| Formula | Symmetry | System | Theory | Remark | Result |
|---|---|---|---|---|---|
| O on N's site with added H near the interface of Si3N4 on the polar faces of GaN | - | 3.9 Å into the GaN from interface 1, the Ga face, (0001), of GaN against Si3N4 | r²SCAN | one site in one model; this method missed its lab check | equilibrium N-H bond length, charge state +2 1.012 Å; N-H stretch harmonic vibrational frequency in the +2 charge state 3529 cm^-1; anharmonic ν̃(N–H) stretch, charge state +2 3385 cm^-1; harmonic ν̃(N–D) for defect charge +2 2579 cm^-1; anharmonic stretch wavenumber of the N-D bond, charge +2 2501 cm^-1 |
| hydroxylated (0001) surface of α-Al2O3 at a bridging OH coverage of 15.3 nm⁻² | - | band of the Mo-F stretch of F bonded to Mo (one mode per cell) at the reacting site after the step O-H* + (O)2MoF4* → (O)3MoF3* + HF (earlier: MoF6 binds at O-H and loses F as HF, then the grafted group loses F as HF to another O-H), 1.4 nm² cell | r²SCAN+rVV10 | such values missed their lab check in r2SCAN+rVV10; the product may have lower forms; less sure, as it couples to atoms that were held | harmonic normal-mode frequency 657 cm^-1 |
| N on O's site near the interface of SiO2 on the polar faces of Al0.25Ga0.75N | - | 1.3 Å into the amorphous SiO2 from interface 1, the metal face, (0001), of Al0.25Ga0.75N against SiO2, at a site bonded to 1 Ga + 2 Si, Fermi level at the VBM of Al0.25Ga0.75N, against N2 molecules and O2 molecules | HSE | one site in one model; not checked against measurements | formation energy of the defect with charge q = +1 4.08 eV; formation energy of the defect with charge q = 0 4.31 eV; formation energy of the defect with charge q = -1 5.95 eV |
| beta-silicon nitride | #176 | Si(N)–Ti(Si), charge 0, spin 1/2, on the N site with 3 Si at a mean 1.73 Å, about Cs symmetry, nucleus: Si with 3 N at 1.78 to 1.79 Å, 2.5 Å from the atom with the most spin | DD-PBE0 on HSE06 geometries | the isotropic part lacks core polarization | ²⁹Si Fermi contact term 72.8 MHz; anisotropic ²⁹Si hyperfine constant b (A∥ = a + 2b) 1.83 MHz |
| a-In-Zn-O (cation ratio In:Zn = 5:1) | - | O atom (bonded to 3 In; 3.69 Å from the defect) at interstitial H (charge -1; as a hydroxyl; nearest metals In at 2.6 Å, In at 2.8 Å, In at 2.8 Å, In at 2.8 Å and In at 2.8 Å) | r²SCAN | such values missed their lab check; a learned potential made the glass; it may ionize in a larger cell; metals trap two of the electrons, and in HSE06 such forms are almost never as stable as charge +1; includes a lasting rearrangement of the glass; the sign means little, as η is near 1 | ¹⁷O C_Q 3.96 MHz; asymmetry parameter η of the electric field gradient tensor 0.92 |
| low-density a-InGaZnO4 (ρ = 5.53 g/cm³) | - | Ga atom (bonded to 4 O; 2.91 Å from the defect) at an O vacancy with one H 2.7 Å away (charge -1; as H on metal; the missing O was bonded to 1 Ga and 2 Zn; the metals nearest to the vacant site are Ga at 1.4 Å, Zn at 1.8 Å, Ga at 2.9 Å, Zn at 3.4 Å and Ga at 3.7 Å) | r²SCAN | such values missed their lab check; a learned potential made the glass; metals trap two of the electrons, and in HSE06 such forms are almost never as stable as charge +1 | NQCC C_Q for Ga-71 -8.7 MHz; asymmetry parameter η of the electric field gradient tensor 0.73 |
| amorphous phase of In-Ga-Zn-O with 2:3:1 cation stoichiometry | - | O atom (bonded to 1 In and 2 Ga; 3.08 Å from the defect) at an O vacancy holding one H (charge +1; as H on metal; the missing O was bonded to 1 In and 2 Ga; nearest metals Ga at 1.8 Å, In at 2.2 Å, Ga at 2.5 Å, Ga at 3.4 Å and Ga at 3.8 Å) | r²SCAN | such values missed their lab check; a learned potential made the glass | ¹⁷O C_Q 5.42 MHz; asymmetry parameter η of the electric field gradient tensor 0.71 |
| aqueous [Ta(C4H3O6)(OH)4]²⁻ ion | - | distorted octahedral, singlet, ligand bound by 1 alcohol O and 1 carboxyl O, protonated at alcohol O; ligand, in any protonation state: L-tartrate | ωB97M-V/SMD//B3LYP-D4 with no outer waters | - | Ta–O Wiberg bond order to the ligand's alcohol group 0.77; ligand carboxyl O–Ta Wiberg bond order 0.41; lowest Ta–OH WBI 0.77; largest Wiberg index between tantalum and any coordinated OH⁻ 0.86 |
| an O vacancy with 2 Al in place of 2 Hf beside it near the interface of monoclinic HfO2(001) on amorphous SiO2 | - | 0.2 Å into the monoclinic HfO2 from interface 1 | r²SCAN | one site in one model; one charge is only metastable; involves a charge at which the stack's own anions bond to each other; its depth differs with its charge; the same calculation in HSE06 missed its lab check | defect level (+2/+1) measured from the valence band edge of monoclinic HfO2 -0.22 eV |
| hydroxylated α-cristobalite SiO2(101) (single silanols, 4.9 OH/nm²) | - | band of the Si-O stretch of O bonded to Si and Zn (mixed with the Zn-O stretch of O bonded to Si and Zn; one mode per cell) at the reacting site before the step Zn-O-H* + HfCl4 → Zn-O-HfCl3* + HCl (earlier: ZnMe2 binds at O-H and loses Me as CH4, then H2O replaces the grafted group's Me with OH, releasing CH4), 1.6 nm² cell | r²SCAN+rVV10 | not checked against measurements | out-of-plane IR intensity per cell 170 km/mol |
| a-In-Zn-O (cation ratio In:Zn = 2:1) | - | O atom (bonded to 4 In at 2.07 to 2.29 Å), defect-free, quenched sample 3 | r²SCAN | such values missed their lab check; a learned potential made the glass | ¹⁷O C_Q -2.46 MHz; asymmetry parameter η of the electric field gradient tensor 0.57 |
| transition state of the gas-phase oxidative addition Mo(EtCp)2 + HCl → MoH(EtCp)2Cl | - | triplet path | ωB97X-D3(BJ) | - | r(Cl–H) for the bond being broken 1.77 Å; Mayer bond order of the breaking Cl–H bond 0.29; Mo-Cl distance (forming bond) 3.19 Å; Mayer bond order of the incipient Mo···Cl bond 0.34; Mo-H distance (forming bond) 1.75 Å; Mayer bond order of the incipient Mo···H bond 0.57 |
| HCOOH* → CHOH* + O* on Ru(0001) already carrying 2.0 × 10¹⁴ CH2CHCHCH2/cm² | - | 1.02 nm² cell | r²SCAN+rVV10//rev-vdW-DF2 | not checked against measurements; an adsorbed state may be short-lived | ΔE of reaction with adsorbates at infinite separation -0.51 eV |
| a-In-Ga-O (cation ratio In:Ga = 3:1) | - | O atom (bonded to 3 In and 1 Ga; 3.40 Å from the defect) at interstitial H (charge -1; as H on metal; nearest metals In at 1.8 Å, In at 1.9 Å, Ga at 2.8 Å, In at 3.1 Å and In at 3.4 Å) | r²SCAN | such values missed their lab check; a learned potential made the glass; usually not the lowest form at this charge | ¹⁷O C_Q -2.41 MHz; asymmetry parameter η of the electric field gradient tensor 0.07 |
| bare β-Ga2O3 (010) surface | - | surface O atom (bonded to 2 Ga, and to Al of the adsorbate; 0.4 Å above the adsorbate-free surface's top heavy atom) beside reacted AlCl3 (split into AlCl2 (on Ga and O) and Cl (on Ga)), coverage 0.73 per nm² | r²SCAN ΔSCF on r²SCAN+rVV10 geometries | its lab check passed, but had no case like this; the surface is metastable, as it has a lower form; other products may be lower | binding energy Eb of the oxygen 1s level with respect to the vacuum level of the surface without adsorbates (calibrated to one measured line) 537.90 eV; O 1s BE shift from the substrate signal 1.56 eV; initial-state contribution to the O 1s core-level shift relative to the substrate peak 1.42 eV; final-state component of the O 1s CLS (referenced to the substrate line) 0.14 eV |
| amorphous phase of In-Ga-Zn-O with 1:3:2 cation stoichiometry | - | O atom (bonded to 2 In and 1 Ga; 2.58 Å from the defect) at an O vacancy holding one H (charge -1; as H on metal; the missing O was bonded to 2 Ga and 1 Zn; nearest metals Ga at 1.6 Å, Zn at 1.7 Å, Ga at 1.9 Å, Ga at 2.9 Å and Zn at 3.4 Å) | r²SCAN | not checked against measurements; a learned potential made the glass; it may ionize in a larger cell; metals trap two of the electrons, and in HSE06 such forms are almost never as stable as charge +1; without the cell's charged background, about 0.2 eV higher per unit of positive charge; with the core hole its sign may differ | initial-state chemical shift of the O 1s binding energy from its mean in the defect-free film -0.80 eV; O 1s binding energy shift in the initial-state approximation, relative to the same atom without the defect -0.34 eV |
| reaction Al(C2H5)(MeCp)* → Al(C2H5)* + (MeCp)* on Al-terminated D023-ZrAl3(110) | - | - | RPBE//rev-vdW-DF2 | no saddle, as the path falls straight to the products; the top lies below the separated reactants or products | maximum energy along the proposed reaction path, relative to the adsorbed reactant -0.14 eV |
| reaction Ti(CH3NCH2)(N(CH3)2)3* → Ti(N(CH3)2)3* + CH3NCH2* on Si/Ti-terminated C54-TiSi2(131) (axes a < b < c) | - | - | harmonic transition-state theory on r²SCAN+rVV10//rev-vdW-DF2 | the same calculation in rev-vdW-DF2 missed its lab check on barriers | log10 k_fwd (s⁻¹) at 200 °C 9.5; log10 k_fwd (s⁻¹) at 300 °C 10.1; log10 k_fwd (s⁻¹) at 400 °C 10.5; common logarithm of the rate constant of the back reaction in s⁻¹ per site, at 300 °C and unit coverages -2.7 |
| gas-phase dissociation TiPh(OMe)3 → Ti(OMe)3 + Ph | - | - | B2GP-PLYP-D3(BJ)//ωB97X-D3(BJ) | not checked against measurements | dissociation energy at 0 K 3.06 eV |
| Ge(111), with one F on each top Ge atom | - | etch step H(g) → H (on the site's neighbour Ge), with the surface's Ge-Ge parted (the first reaction of H• near the Ge-Ge back bond of (*Ge)3GeF), 1.25 nm² cell | r²SCAN+rVV10 | a state is metallic, and so sensitive to the k-mesh | outward supercell dipole with surface-bound products minus that of the starting surface 0.14 e Å |
| diamond (Fd-3m) with Al on 1.56% of the C sites (2.8×10²¹ cm⁻³) | - | periodic array of neutral dopants, at the undoped r2SCAN lattice, no spin-orbit coupling | HSE06 on r²SCAN geometries | not checked against measurements; its carriers are neither clearly free nor bound | conduction-band shift ΔEc relative to the undoped crystal, aligned at the host cores 0.068 eV; fraction of spectral weight preserved at the conduction band edge 94 %; Al contribution to the conduction band minimum 2.5 % |
| hexagonal wurtzite Al0.67Sc0.33N(0001) slab between the Ti-terminated (111) surfaces of two TiN electrodes shorted together | - | 8 cation planes thick, ordered alloy with zigzag chains of the rarer cation, rock-salt TiN strained to fit the film, abrupt single-domain model, with Al in place of all the outermost cations at its top interface, polarized toward the top interface, at the interface that the polarization points away from | r²SCAN+rVV10 | not checked against measurements; the electrode is strained by up to 5.6% | number of contacts from film N to electrode Ti, normalized by interface area 25.3 per nm²; minimum N(film)–Ti(electrode) interatomic distance d_min 2.22 Å; average length of interfacial contacts between N atoms of the film and Ti atoms of the electrode 2.30 Å; number of contacts from film Al to electrode Ti, normalized by interface area 14.5 per nm²; minimum Al(film)–Ti(electrode) interatomic distance d_min 2.63 Å; average length of interfacial contacts between Al atoms of the film and Ti atoms of the electrode 2.87 Å |
| amorphous phase of In-Ga-Zn-O with 3:2:1 cation stoichiometry | - | Zn atom (neighbours O at 1.93, 1.96 and 1.99 Å; H at 1.63 Å; nearest metal In at 3.12 Å; 1.63 Å from the defect) at an O vacancy holding two H (charge +2; as one H on metal and a hydroxyl; the missing O was bonded to 1 In, 1 Ga and 1 Zn; nearest metals Zn at 1.9 Å, Ga at 1.9 Å, In at 2.3 Å, Ga at 3.3 Å and In at 3.7 Å) | r²SCAN | such values missed their lab check; a learned potential made the glass | C_Q(⁶⁷Zn) 15.2 MHz; asymmetry parameter η of the electric field gradient tensor 0.63 |
| Si dangling bond with three Si back-bonds in the near-interface region of Si(001) covered by HfO2 | - | 0.7 Å into the Si from interface 2, the lower (001) face of Si against HfO2, total charge 0, reaction: Si-F + H2O → Si-OH + HF | r²SCAN+rVV10 | one path at one site in one model; an end point may not be fully relaxed; more than one step, with one saddle converged; the path dips below its start; not checked against measurements | activation energy of the forward reaction 0.84 eV |
| an O vacancy with added N near the interface of amorphous HfO2 on amorphous InGaZn4O7 | - | 0.2 Å into the amorphous HfO2 from interface 1 | HISS | one site in one model; a metastable level in HSE06; includes a wider rearrangement of the stack; the same calculation in HSE06 missed its lab check | (+4/+3) charge transition level above the VBM of amorphous InGaZn4O7 2.80 eV; (+3/+2) charge transition level above the VBM of amorphous InGaZn4O7 2.18 eV |
| hydroxylated (-111) surface of monoclinic HfO2 with 2.3 terminal OH/nm² and 2.3 bridging OH/nm² | - | band of the bend of OH bonded to Hf (one mode per cell) at the reacting site before the step O-H* + RuCp2 → O-Ru(C5H5)* + CpH, 1.3 nm² cell | GGA-PBEsol | not checked against measurements; rough, from few k-points | in-plane IR intensity per cell (x + y) 53 km/mol |
| tantalum nitride | #189 | vacancy-assisted manganese migration, on Ta's site, paired with a vacancy of Ta, rich limits set by the pure elements or spontaneous vacancies, ignoring other compounds | optB86b-vdW on r²SCAN geometries | the same calculation in r2SCAN missed its lab check; may not be converged with the cell's size; diffusion in real samples may be far faster | Ea for diffusion, equilibrium cv, Ta-rich 7.28 eV; Ea for diffusion, equilibrium cv, N-rich 4.60 eV |
| a-In-Zn-O (cation ratio In:Zn = 1:2) | - | In atom (neighbours O at 2.02, 2.06, 2.11, 2.25 and 2.27 Å; nearest metal Zn at 3.14 Å; 2.31 Å from the defect) at an O vacancy (charge +2; the missing O was bonded to 2 In and 2 Zn; nearest metals Zn at 1.7 Å, In at 2.2 Å, In at 2.3 Å, Zn at 2.9 Å and Zn at 3.2 Å) | HSE06 on r²SCAN geometries | such values missed their lab check, which had only other elements; a learned potential made the glass | ¹¹⁵In quadrupole coupling C_Q (eQV_zz/h) 194 MHz; asymmetry parameter η of the electric field gradient tensor 0.32 |
| vacant oxygen site near the boundary between the Al2O3 overlayer and indium-terminated InAs(001) | - | 3.2 Å into the amorphous Al2O3 from interface 2, the lower cation-terminated (001) face of InAs against Al2O3, at a site bonded to 3 Al | HSE | one site in one model; one charge is only metastable; includes a wider rearrangement of the stack; a nearby site is lower; a lower state of another sort isn't counted; a lower structure may be missing; this method missed its lab check; includes rebonding | ΔQ (+2/+1) 20.6 amu^½ Å |
| isolated Sr atom on substrate-free 1H-NbS2 single layer with a through-thickness S divacancy, one S atom missing from each face at the same lateral site | - | - | RPBE on rev-vdW-DF2 geometries | the same calculation in r2SCAN+rVV10 missed its lab check | ETS (through-sheet penetration, free atom = 0) -0.55 eV; energy at the through-sheet saddle point with respect to an adatom on the defect-free sheet 3.92 eV |
| beta-silicon carbide | - | Cr(Si), 3C polytype, charge 0, spin 1, about Td symmetry, nucleus: Si with 4 C at 1.88 to 1.89 Å, 3.09 Å from the atom with the most spin, mean of 12 alike | HSE | - | net unpaired spin inside the atomic Voronoi polyhedron 0.008 electrons; local s-channel spin population (PAW-sphere projection) 0.003 electrons; integrated p spin density inside the atomic PAW sphere 0.005 electrons; d contribution to the site's PAW-sphere spin magnetisation -0.001 electrons |
| aqueous AlCl2(H2O)-OAl(OH)2(H2O) + HF reaction (Al–O cleavage, Al2O3 cluster model) | - | 3 further explicit waters, etchant at 1 mol/L, a path on which the metal first binds the new group | LC-ωPBE-D3(BJ)/SMD//B3LYP-D4 | this method missed its lab check; the metal has fewer neighbors than in many solids, so may react far more easily than its film; the metal may hold too few waters; ωB97M-V's barriers on metals are below measured ones; forms with a further bridge, which can be much lower, were left out | Δ‡G at 25 °C (greatest increase from the reactants or any preceding local minimum) 40.8 kJ mol⁻¹; decadic logarithm of the Eyring–Polanyi rate per bond in s⁻¹ at 25 °C with etchant at 1 mol dm⁻³ 5.7 |